* clean Rh(111), ordered monolayer of the thiol C11H22S (R-SH → RS* + ½ H2, R = undec-10-enyl): rev-vdW-DF2 (remark: not checked against measurements; a small difference, which magnifies errors) differential reaction energy per molecule from 4.02 to 4.60 molecules/nm² (negative = favorable) -2.4 eV, differential reaction energy per molecule from 4.60 to 5.36 molecules/nm² (negative = favorable) -1.7 eV
* 4H-SiC, F–Sc complex (F_C–Sc_Si), lowest-energy configuration for each charge state: DFT-HSE06 (remark: not checked against measurements) formation enthalpy change ΔHf of the defect (q = +2, EF = E_VBM) at -1.5% hydrostatic volumetric strain 238 meV, formation enthalpy change ΔHf of the defect (q = +2, EF = E_VBM) at +1.5% hydrostatic volumetric strain -238 meV, ΔE_form (-2% biaxial strain, (001) plane, q = +2, EF at VBM) 777 meV, ΔE_form (+2% biaxial strain, (001) plane, q = +2, EF at VBM) -490 meV, change in defect formation energy at -1% strain under uniaxial stress along [100] for charge state +2, most favorable orientation, Fermi level at the VBM 244 meV, change in defect formation energy at +1% strain under uniaxial stress along [100] for charge state +2, most favorable orientation, Fermi level at the VBM -67 meV
* an O vacancy near the interface of amorphous Al2O3 on ZnO(11-20), 5.3 Å into the amorphous Al2O3 from interface 2, at a site bonded to 3 Al: HISS (remark: one site in one model; one charge is only metastable; a nearby site is lower; a lower state of another sort isn't counted; not converged with the cell's size; a lower structure may be missing; the same calculation in HSE06 missed its lab check) (+2/+1) charge transition level above the VBM of ZnO 5.12 eV, (+2/0) charge transition level above the VBM of ZnO 4.11 eV
* V_O near the interface of orthorhombic HfO2 with its (100) face on amorphous SiO2, 1.8 Å into the orthorhombic HfO2 from interface 1, total charge +1, reaction: H in the O vacancy → the vacancy + H on a nearby anion: HISS (remark: one path at one site in one model; not checked against measurements) Ea,fwd 3.31 eV, reverse barrier 0.37 eV, total-energy change from initial to final state 2.94 eV
* α-Al2O3 (space group R-3c, no. 167), Ni at an interstitial site, direction-averaged, at a neutral defect density of 1e20 cm^-3: r2SCAN + T-matrix and Boltzmann transport (remark: this method missed its lab check) relative decrease in lattice thermal conductivity κL at 300 K 36 %, excess thermal resistivity at 300 K 14 m K/kW
* amorphous Ga-Zn-O with Ga:Zn = 1:2, Ga atom (bonded to 4 O; 3.00 Å from the defect) at an O vacancy (charge 0; the missing O was bonded to 1 Ga and 3 Zn; nearest metals Zn at 1.7 Å, Zn at 1.8 Å, Zn at 1.9 Å, Ga at 3.0 Å and Zn at 3.2 Å): DFT-r2SCAN (remark: not checked against measurements; a learned potential made the glass; includes a lasting rearrangement of the glass; with the core hole its sign may differ) initial-state Ga 1s core-level binding energy shift relative to the Ga average in the defect-free film 0.31 eV, Ga 1s binding energy shift without final-state effects, relative to the same atom in the absence of the defect -0.14 eV
* transition state for F diffusion into Ti(0001), F coverage 1.9 atoms/nm², between the most stable surface site and the most stable subsurface site up to 2.15 Å deep: rev-vdW-DF2 (remark: magnetic, but relaxed without spin) maximum atomic displacement d_max in the host 0.54 angstrom, host-lattice distortion energy E_dist 0.92 eV
* a-InGaZnO (In:Ga:Zn = 2:1:3), O atom (of a hydroxyl; neighbours In at 2.16 Å (which has 6 O), In at 2.22 Å (5 O), Zn at 2.28 Å (5 O); H at 0.964 Å; 0.96 Å from the defect) at interstitial H (charge +1; as a hydroxyl; nearest metals In at 2.7 Å, In at 2.8 Å, Zn at 2.8 Å, Zn at 2.8 Å and Ga at 3.1 Å): LAK on r2SCAN geometries (remark: such values missed their lab check; a learned potential made the glass; includes a lasting rearrangement of the glass) ¹⁷O quadrupole coupling constant (C_Q) -7.13 MHz, ηQ 0.38
* MoCl5 adsorbed on bare β-Si3N4(0001), coverage 0.67 per nm², reacted: split into MoCl3 (on N and Si) and 2 × Cl (on Si), 2 Mo-Cl bonds opened: r2SCAN+rVV10 (remark: not checked against measurements; the surface is metastable, as it has a lower form; other products may be lower) E_ads for reactive adsorption from the gas phase (negative if exothermic) -7.60 eV
* monoclinic HfO2, In–Lu complex (In_Hf–Lu_Hf), charge -1, spin 1/2, about C1 symmetry, nucleus: O with 2 Hf at 2.01 to 2.13 Å and 1 In at 2.11 Å, 2.85 Å from the atom with the most spin: DD-PBE0 on HSE06 geometries (remark: this charge is never the stable one) ¹⁷O A_iso -6.11 MHz, uniaxial hyperfine constant b of the oxygen-17 nucleus (A∥ = a + 2b) -5.87 MHz, ¹⁷O quadrupole coupling constant -2.34 MHz, net spin within the atom's Voronoi cell 0.032 electrons
* the gas-phase protolysis Ta(OH)3Cl2 + H2O → Ta(OH)4Cl + HCl: transition-state theory with Eckart tunneling on ωB97M-V//ωB97X-D3(BJ) (remark: this method missed its lab check on rates) log₁₀ of the second-order rate constant (cm³ molecule⁻¹ s⁻¹) in the infinite-pressure limit at 100 °C -14.5, log₁₀ of the second-order rate constant (cm³ molecule⁻¹ s⁻¹) in the infinite-pressure limit at 200 °C -14.2, log₁₀ of the second-order rate constant (cm³ molecule⁻¹ s⁻¹) in the infinite-pressure limit at 300 °C -14.1, log₁₀ of the second-order rate constant (cm³ molecule⁻¹ s⁻¹) in the infinite-pressure limit at 400 °C -13.9
* aqueous oxidation of the Si-H bond of Si(OH)-H on an edge of a ten-atom cage cut from silicon and capped with H, as on a (100) face (a cluster model of silicon) by peracetic acid with HF, 3 extra explicit H2O, preassociated etchant at 1 mol/L, multistep oxidation: ωB97M-V/C-PCM//B3LYP-D4 (remark: this method missed its lab check) reactant-complex free energy at 25 °C, referenced to the free reactants 34.5 kJ/mol, relative Gibbs free energy of TS1 (Si-O bond forming and 2 H transfers, 25 °C, separated reactants set to zero) 55.7 kJ/mol, ΔG(separated reactants → intermediate adduct) at 25 °C 36.1 kJ/mol, relative Gibbs free energy of transition state 2 vs. separated reactants, H–O bond forming, Si–H and O–O bonds breaking and 4 H transfers, at 25 °C 106.2 kJ/mol, relative free energy of the product complex (PC) at 25 °C, with the sum of the isolated reactants set to zero -428.6 kJ/mol
* fluorinated wurtzite ZnO(10-10) with 11.9 F per nm², surface Zn atom (bonded to O and 2 F, and to 2 F of the adsorbate; 2.7 Å below the adsorbate-free surface's top heavy atom) beside reacted WF6 (split into F5W (on O and Zn) and F (on Zn)), surface coverage 0.75 nm⁻²: r2SCAN ΔSCF on r2SCAN+rVV10 geometries (remark: its lab check passed, but had no case like this; the surface is metastable, as it has a lower form; its calibration, in a metal, may not carry over; other products may be lower) BE(Zn 2p3/2) relative to E_vac of the surface prior to adsorption (single-line experimental calibration) 1029.06 eV
* cubic PtAl2 (space group Fm-3m, no. 225), vacancy-assisted Ga migration, occupying the Al lattice site, associated with a missing Al atom: DFT-r2SCAN Q_Bader(Ga), lowest-energy state 0.53 e, μ(Ga) in the lowest-energy state 0 Bohr magnetons, relaxation volume Ω_rel of the lowest-energy state -5.2 Å3, shortest Ga-Pt distance in the lowest-energy state 2.56 angstrom, shortest Ga-Al distance in the lowest-energy state 2.94 angstrom
* clean GaN(10-10), ordered monolayer of the thiol C4H10S (R-SH → RS* + H*, R = butyl, H* on a surface anion), 4.06 molecules per square nanometre, with 2 in the computational cell: BEEF-vdW on rev-vdW-DF2 geometries (remark: not checked against measurements) reaction energy per molecule relative to the uncoated surface and gas-phase molecules (negative = favorable) -2.67 eV
* reaction of Si(OSiH3)(OH)2–OH (model compound for SiO2) with H3PO4 and the H3O⁺ ion that cleaves the Si–O linkage in water, with 3 extra water molecules treated explicitly, 1 mol L⁻¹ preassembled etchant, via an associative pathway: r2SCAN-D4/SMD//B3LYP-D4 (remark: this method missed its lab check) reactant-complex free energy at 25 °C, referenced to the free reactants 19.9 kJ/mol, relative Gibbs free energy of TS1 (Si-O bond forming and 2 H transfers, 25 °C, separated reactants set to zero) 66.7 kJ/mol, relative Gibbs energy of intermediate 1 (adduct, 25 °C, separated reactants = 0) 45.7 kJ/mol, ΔG of the second intermediate vs. separated reactants (adduct, 25 °C) 47.8 kJ/mol, free energy of the second transition state (Si–O bond breaking) relative to the isolated reactants at 25 °C 55.8 kJ/mol, relative free energy of the product complex (PC) at 25 °C, with the sum of the isolated reactants set to zero 21.3 kJ/mol
* hydrogenated amorphous silicon carbide (SiC:H) with 42% H (modelled as Si40C44H60), reaction Si-CH3 + H2S → Si-SH + CH4 of one molecule with one Si-CH3 bond, at one 1.86 Å bond picked as typical, with the attacked Si bonded to 4 C, and the leaving C to 3 H and 1 Si at angles of 107°, 113° and 114° to the bond: transition-state theory on r2SCAN+rVV10 (remark: not checked against measurements; the glass is a bond-switching model; the highest of 2 saddles; no tunnelling or back reaction) log₁₀ A (pre-exponential factor A in s⁻¹, with zero-point correction, 900 °C) 12.4
* zinc and hafnium co-doped AlN, hexagonal BN-like polymorph with planarity enforced, 8.33% and 8.33% of cation sites respectively, in-plane lattice fixed to that of wurtzite (0001) at -1% biaxial strain, one Al40Zn4Hf4N48 special quasirandom structure: DFT-PBEsol (remark: not checked against measurements) a-axis lattice constant 3.137 angstrom, c 4.580 angstrom
* Al(C2H5)2(dmap) adsorbed on Al-terminated NiAl(100), dmap: 1-dimethylamino-2-propoxide: rev-vdW-DF2 (remark: this method missed its lab check on binding energies) adsorption Gibbs free energy ΔG_ads(T, p) at T = 200 °C and p = 10 Pa, harmonic approximation -0.78 eV, adsorption Gibbs free energy ΔG_ads(T, p) at T = 300 °C and p = 10 Pa, harmonic approximation -0.47 eV, adsorption Gibbs free energy ΔG_ads(T, p) at T = 400 °C and p = 10 Pa, harmonic approximation -0.16 eV
* orthorhombic Rh2Si (space group Pnma, no. 62), structure type Co2Si, b < a < c, shear plane (010), shear direction [001], all other σij = 0: DFT-r2SCAN lowest Γ-point optical mode frequency at a shear strain of 21% (imaginary frequencies given as negative) 1.70 THz
* aqueous cleavage of the Si-N bond of Si(SiH3)3-NHSiH3 (a cluster model of silicon-rich nitride) by acid hydrolysis with H3O⁺, 1 M etchant, 3 more waters treated explicitly, associative channel: ωB97M-V/SMD//B3LYP-D4 (remark: this method missed its lab check; rough, as its top isn't a saddle; ωB97M-V's Si-N barriers are far below those from measured etch rates) in vacuo electronic energy contribution to the free energy of activation at 25 °C -39.0 kJ/mol, implicit-solvent correction to the activation free energy at 25 °C 18.6 kJ/mol, zero-point correction to the Gibbs free energy barrier at 25 °C 9.0 kJ/mol, thermal enthalpy component of the free energy barrier at 25 °C 3.1 kJ/mol, entropic contribution (−TΔS‡) to the Gibbs free energy of activation at 25 °C 48.0 kJ/mol
* a shorted capacitor of polar (Pca21) ZrO2 (111) between Ru(0001) electrodes, 6 cation planes thick, hcp Ru strained to fit the film, abrupt single-domain model, polarization counted from cubic fluorite, with 1 O removed for each outermost cation at its top interface, polarized toward the top interface: r2SCAN+rVV10 (remark: not checked against measurements; includes any change in the interface's reconstruction) formation energy of the O-deficient interface from the stoichiometric one, referenced to O2 at 0 K without correction 4.34 eV per O removed
* AlN(10-10), with one NH2 on each top Al and one H on each top N, band of the Hf-N stretch of NH bonded to Al and Hf (one mode per cell) at the reacting site after the step N-H* + N-Hf(NH2)3* → (N)2Hf(NH2)2* + NH3 (earlier: HfCl4 binds at N-H and loses Cl as HCl, then NH3 replaces the grafted group's Cl with NH2, releasing HCl (three times)), 0.9 nm² cell: r2SCAN+rVV10 (remark: the product may have lower forms) mean bond distance of the stretching bonds 2.049 angstrom, Cartesian IFC between the bonded atoms in the bond direction 13.4 eV/Å²
* zinc-blende GaAs (space group F-43m), Be on Ga's site next to Si on Ga's site, charge 0, Cs symmetry, local vibrational mode: the 3rd highest of 6: DFT-r2SCAN fractional contribution of the defect's beryllium atom to the kinetic energy of the mode 0.92, squared amplitude of the normalised mass-weighted eigenvector on one As atom at a distance of 2.34 Å from the defect Be 0.03, squared amplitude of the normalised mass-weighted eigenvector on one As atom at a distance of 2.31 Å from the defect Be 0.02, displacement angle θ relative to ⟨110⟩ (defect Be) 17 degrees
* rutile TiO2 (space group P42/mnm, no. 136), Ru substituting for Ti, charge +3, spin 1/2, about Cs symmetry, nucleus: O with 3 Ti at 1.93 to 2.03 Å, 3.56 Å from the atom with the most spin, mean of 2 alike: r2SCAN on HSE06 geometries (remark: in a test radical the isotropic part was over 25% off the all-electron value) ¹⁷O A_iso -1.72 MHz, uniaxial hyperfine constant b of the oxygen-17 nucleus (A∥ = a + 2b) -1.91 MHz
* bare Mo(110), band of the bend of CH bonded to two C and Co (the 2nd highest in wavenumber of 6 such; one mode per cell) at the reacting site after the step CoCp(CO)2 → Co(C5H5)(CO)* + CO*, 1.1 nm² cell: rev-vdW-DF2 (remark: not checked against measurements; the product may have lower forms) infrared intensity per cell for polarization perpendicular to the surface 0.0 km/mol
* a-InGaZnO (In:Ga:Zn = 2:3:1), Ga atom (bonded to 4 O at 1.80 to 1.92 Å) (the higher in coupling of 2 such), defect-free, melt-quenched sample 3: DFT-r2SCAN (remark: such values missed their lab check; a learned potential made the glass) ⁷¹Ga quadrupolar coupling constant C_Q 22.5 MHz, ηQ 0.31
* inward hopping of O at the Pt (111) facet, most weakly bound O adatom at a coverage of 10.6 atoms/nm² (5 per cell), the rest remaining adsorbed, from its most stable surface site to its most stable subsurface site within 2.15 Å of the surface: RPBE + harmonic transition-state theory on rescaled rev-vdW-DF2 geometries and vibrations (remark: not checked against measurements; the layer reconstructs the surface, and other reconstructions may be lower) log₁₀[k(200 °C)/s⁻¹] -5.8, log₁₀[k(300 °C)/s⁻¹] -2.5, log₁₀[k(400 °C)/s⁻¹] -0.2
* oxygen-vacancy–nitrogen complex near the interface of an amorphous Al2O3 film on amorphous InGa3Zn2O8, 5.2 Å into the a-Al2O3 from interface 1: DFT-HSE06 (remark: one site in one model; the defect moves or rebonds away from this site; includes a wider rearrangement of the stack; this method missed its lab check) Fermi level above the amorphous InGa3Zn2O8 VBM at which charge states +5 and +3 have equal formation energy 1.60 eV
* third transition state in the aqueous cleavage of the Ge-Ge bond of Ge(GeH3)2(OH)-GeH3 (a cluster model of germanium) by HF with H3O⁺, 3 further explicit waters, etchant at 1 mol/L, its parts already together, associative path; at this point: 2 H transfers: B3LYP-D4/C-PCM distance between the central Ge and the leaving Ge 4.042 angstrom, modulus of the imaginary frequency ωi 779 cm⁻¹
* adsorbate-free β-phase Mo2N(001), ordered monolayer of the thiol C4H10S (R-SH → RS* + ½ H2, R = butyl), 5.54 molecules per square nanometre, with 1 in the computational cell: rev-vdW-DF2 (remark: this kind of calculation missed its lab check; r2SCAN+rVV10's magnetism here may be an artefact; such tilts were far too large) chain tilt θt away from the perpendicular to the surface 23 degrees
* A-type La2O3, C substituting for O, q = 0, S = 1, O site with 6 La neighbors at an average of 2.73 Å, approximate C2h symmetry: DFT-HSE06 (remark: such values missed their lab check; not corrected for spin contamination; values under 150 MHz may be the supercell's) electron spin dipole-dipole part of the fine-structure parameter D 18285 MHz, magnitude of the zero-field splitting parameter E (spin-spin contribution only) 50 MHz